compound; system; theory; remark; result
gaseous boron trifluoride (BF3); B atom (bonded to 3 F), isolated molecule; r²SCAN+rVV10; -; bond length B-F 1.31 Å
bare CoSi2(111), ending in a Si-Co-Si trilayer; "B atom (in BF2; bonded to 2 F, and to Co of the surface) of reacted BF3 (split into BF2 (on Co) and F (on Si)), coverage 0.91 per nm²"; r²SCAN+rVV10; other products may be lower; "bond length B-F 1.34 Å; bond length B-Co (to the surface) 2.05 Å; height above the adsorbate-free surface's top heavy atom 1.6 Å"
bare (100)-oriented silicon surface with asymmetric dimers in a primitive (2×2) pattern; "B atom (in BF2; bonded to 2 F, and to Si of the surface) of reacted BF3 (split into BF2 (on Si) and F (on Si)), adsorption density 0.85 nm⁻²"; r²SCAN+rVV10; other products may be lower; "bond length B-F 1.32 Å; bond length B-Si (to the surface) 2.03 Å; height above the adsorbate-free surface's top heavy atom 1.6 Å"